At the r²SCAN level, Ba3CaS4 in Pmma shows an average electron effective mass of 0.50 m_0.